DFT results

tetragonal potassium azide | derived from VASP (r2SCAN) and from the RPA on formation and cohesion (on r2SCAN's orbitals) | ΔE<sub>f</sub>(RPA) − ΔE<sub>f</sub>(DFT): 0.18 eV/atom